First-principles data

orthorhombic ordered In₀.₂₅Ga₀.₇₅P in Amm2 by optB88-vdW => formation energy referenced to the P42/mnm phases of GaP and InP 21.45 meV atom⁻¹